Simulation summary

With LAK on r2SCAN geometries, we obtain for an O atom (bonded to 1 In, 1 Ga and 1 Zn at 1.84 to 2.13 Å) in a-InGaZnO4 model prepared by cooling at 3 K/ps (no defects, quench #4) (remark: such values missed their lab check; a learned potential made the glass; the sign means little, as η is near 1) a ¹⁷O NMR quadrupolar coupling parameter C_Q of -4.17 MHz.